tellurium tetraiodide (space group I4_1/amd, no. 141) was studied in MVS, where its computed E_gap equals 2.39 eV. strontium aluminum tantalate (space group P4/mmm, no. 123) (P4/mmm order with 33% unlike pairs) was studied in TASK, where its computed E_gap equals 2.00 eV.